First-principles data

cubic Y2O3 was studied in DFT (r2SCAN), where its highest phonon wavenumber in a supercell of 160 sites, excluding LO-TO splitting equals 619 1/cm.

RuO4(ads) on β-Si3N4(0001), surface termination 6.0 OH/nm² + 6.0 NH/nm² (molecular adsorption, coverage 0.67 nm⁻²) was studied in r2SCAN+rVV10 (remark: the surface is metastable, as it has a lower form), where its net Bader charge of the adsorbate equals -0.02 e and its E_vac(after adsorption) − E_vac(before adsorption) equals -0.07 eV.

A C dopant on an O site adjacent to a C dopant on a Si site in alpha-quartz SiO2 (defect charge -1, electron spin 1/2, point symmetry ~C1) was studied in DD-PBE0 on HSE06 geometries (remark: this charge is never the stable one), where its spin population summed over all C atoms equals 0.84 electrons, its spin population summed over all O atoms equals 0.13 electrons and its spin population summed over all Si atoms equals 0.03 electrons.

Within DFT (r2SCAN), an O atom (bonded to 2 In and 2 Zn; 3.35 Å from the defect) at interstitial H (charge -1; as a hydroxyl; nearest metals Zn at 2.3 Å, Zn at 2.4 Å, In at 2.5 Å, In at 2.7 Å and In at 3.3 Å) in amorphous mixed oxide of indium, gallium and zinc in the atomic proportions 2:1:2 (remark: not checked against measurements; a learned potential made the glass; metals trap two of the electrons, and in HSE06 such forms are almost never as stable as charge +1; includes a lasting rearrangement of the glass; without the cell's charged background, about 0.2 eV higher per unit of positive charge; with the core hole its sign may differ) is found to have an initial-state O 1s binding energy relative to the average for oxygen in the defect-free film of 0.21 eV and an initial-state O 1s core-level binding energy shift relative to the same atom in the defect-free structure of 0.07 eV.